Cu (Fm-3m), cleavage through a sheet of Ca on Cu sites in the (100) plane, 3.92 Ca per nm² or 1 per 4 primitive cells of the plane, neutral cell, cut between atomic planes 1.79 Å apart; RPBE on rescaled r2SCAN geometries (remark: not checked against measurements); rigid ΔW$_{sep}$ per Ca atom (doped minus pure crystal) -0.82 eV; rigid-block cohesive strength estimated at the separation of maximum traction in r2SCAN 13.8 GPa; relative change in peak traction compared with the pure crystal, estimated at the r2SCAN peak opening -24.5 %